Calculated properties

r2SCAN+D4 gives Li4YP2 (R-3m) a net spin moment of 0.00 μB/atom.
r2SCAN+U predicts that Sr₂CuAs₂O₈ (C2/m) (remark: the magnetic order is undecided) has a net spin moment of 0.08 μB/atom.
HSE06 predicts that Sn2Sb2Se5 (P-3m1) has a net spin moment of 0.00 μB/atom.
PBEsol gives ScGaO₃ (C2/m) a net spin moment of 0.00 μB/atom.